According to r²SCAN ΔSCF on r²SCAN+rVV10 geometries, a Br atom (bonded to 2 La of the surface; accepting an H bond from O) of reacted HBr (split into Br (on La) and H (on O)) on bare hexagonal La2O3(0001) (coverage 0.83 per nm²) (remark: not checked against measurements; other products may be lower) has an initial-state contribution to the Br 3d5/2 core-level shift relative to Br bonded to H in gas-phase HBr of -2.20 eV.